monoclinic YFe₄Ni₈ in C2/m, #12, V_Ni⁰ (14-fold site), 26-atom cell, from the pure elements by HSE06 (remark: doubtful: it includes the strain energy of another functional's geometry) => formation enthalpy 2.10 eV